Simulation summary

## Sc8Te3S (I4mm)
DFT-PBEsol results
mean density of states in a window of roughly ±0.4 eV centred on E_F: 0.955 states/eV per atom